We ran LDA on a La atom occupying a Zr lattice site in monoclinic ZrO2 (P2_1/c) (1 in every 8 substituted) and found that its M_tot per cell is 0.992 μB and its largest single-site spin moment (m_max) is 0.139 μB.

When an Ir atom occupying a Ru lattice site in anduoite (RuAs2) (1 in every 8 substituted) is calculated with HSE06 (remark: doubtful), the M_tot per cell is 0.250 μB and the largest single-site spin moment (m_max) is 0.104 μB.

When a neutral Cl vacancy in CrAgCs2Cl6 (P-3m1) (calculated in a cell of 30 atoms) is calculated with PBE, the M_tot per cell is 10 μB and the largest single-site spin moment (m_max) is 3.576 μB.

When a N atom occupying an O lattice site (site 5 of 6) in Zn3CdMg2O6 (P3m1) (1 in every 18 substituted) is calculated with LDA, the M_tot per cell is 1 μB and the largest single-site spin moment (m_max) is 0.664 μB.

When Sn substituting for V in Hf2TiVN4 (P2/m) (1 in 4) is calculated with HSE06, the M_tot per cell is 0.741 μB and the largest single-site spin moment (m_max) is 1.972 μB.

When a Ge atom occupying an Al lattice site in AlFeBi2O6 (R3) (1 in every 4 substituted) is calculated with WC, the M_tot per cell is 19 μB and the largest single-site spin moment (m_max) is 3.632 μB.

When a Zr atom occupying an Y lattice site in ScYF6 (Fm-3m) (1 in every 4 substituted) is calculated with r²SCAN, the M_tot per cell is 1 μB and the largest single-site spin moment (m_max) is 0.561 μB.

When an In atom occupying a Sn lattice site in SnBa2 (Pnma) (1 in every 8 substituted) is calculated with PBE (remark: doubtful), the M_tot per cell is 0.000 μB and the largest single-site spin moment (m_max) is 0.000 μB.

When a Sb atom occupying a Si lattice site (site 2 of 2) in ZrHfSi2O8 (I-4m2) (x_Sb = 16.7%) is calculated with PBE (remark: doubtful: the moment doesn't fit the electron count, so bands are partly filled on this k-mesh), the M_tot per cell is 0.878 μB and the largest single-site spin moment (m_max) is 0.512 μB.

When a neutral Si vacancy in Ge5Si (Cm) (30-atom cell) is calculated with PBE (remark: doubtful), the M_tot per cell is 0.182 μB and the largest single-site spin moment (m_max) is 0.020 μB.

We ran RPBE on a neutral Hg vacancy in ZnHgCdSe3 (Imm2) (calculated in a cell of 30 atoms) (remark: doubtful: the moment doesn't fit the electron count, so bands are partly filled on this k-mesh) and found that its M_tot per cell is 0.872 μB and its largest single-site spin moment (m_max) is 0.064 μB.

When a Pb atom occupying a Sc lattice site in ScRbO2 (P6_3/mmc) ((0001)-oriented, in-plane biaxial strain of -4.5%, 1 of 8 sites doped) is calculated with r²SCAN+rVV10 (remark: doubtful), the M_tot per cell is 0.125 μB and the largest single-site spin moment (m_max) is 0.020 μB.

When a neutral Hf vacancy (site 1 of 2) in ordered Hf0.75Zr0.25O2 (I-42m) (calculated in a cell of 24 atoms) is calculated with PBE, the M_tot per cell is 4 μB and the largest single-site spin moment (m_max) is 0.407 μB.

We ran PBEsol on a neutral Ag vacancy (next to 3 Br and 3 Cl) in LiAg2Cl2Br (P3m1) (calculated in a cell of 24 atoms) (remark: doubtful) and found that its M_tot per cell is 0.185 μB and its largest single-site spin moment (m_max) is 0.016 μB.

We ran LDA on a neutral W-on-Ba antisite in Ba2SrWO6 (R-3) (30-atom cell) and found that its M_tot per cell is 2 μB and its largest single-site spin moment (m_max) is 0.779 μB.

We ran r²SCAN on a Hf atom occupying a vanadium lattice site in a sheet of VS2 (1 in every 12 substituted) (remark: doubtful) and found that its M_tot per cell is 8.515 μB.

When C substituting for N (next to 3 Al and 1 Ga) in InGa3Al2N6 (Cm) (1 in 18) is calculated with PBE, the M_tot per cell is 0.992 μB and the largest single-site spin moment (m_max) is 0.262 μB.

We ran PBE+rVV10L on a neutral interstitial H atom in CdI2-type HfS2 (calculated in a cell of 27 atoms) (remark: doubtful) and found that its M_tot per cell is 0.350 μB and its largest single-site spin moment (m_max) is 0.027 μB.

We ran PBEsol on an In atom occupying a Hf lattice site in HfCdO3 (R3c) (1 in every 6 substituted) (remark: doubtful) and found that its M_tot per cell is 0.195 μB and its largest single-site spin moment (m_max) is 0.039 μB.

When a neutral Hg vacancy (site 3 of 6) in Hg6Se5Te (P3m1) (calculated in a cell of 36 atoms) is calculated with r²SCAN+D3(BJ)-ATM (remark: doubtful), the M_tot per cell is 0.001 μB.

We ran PBE on V substituting for W in WMoO6 (P4cc) (1 in 4) (remark: doubtful) and found that its M_tot per cell is 0.000 μB and its largest single-site spin moment (m_max) is 0.000 μB.

We ran LDA on a Re atom occupying a Mo lattice site in MoWS2Te2 (P-6m2) ((0001) biaxial strain ε_∥ = -1.6% (ordered-cell indexing), 1 of 4 sublattice sites) (remark: doubtful) and found that its M_tot per cell is 0.250 μB and its largest single-site spin moment (m_max) is 0.124 μB.

When a Pb atom occupying a Li lattice site (next to 2 Br and 4 Cl) in ordered LiCl0.5Br0.5 (P4/mmm) (1 in every 16 substituted) is calculated with PBE, the M_tot per cell is 0.999 μB and the largest single-site spin moment (m_max) is 0.314 μB.

We ran PBE on a neutral Cl vacancy (5-fold site) in MgLi6Cl8 Suzuki phase (calculated in a cell of 30 atoms) and found that its M_tot per cell is 1 μB and its largest single-site spin moment (m_max) is 0.057 μB.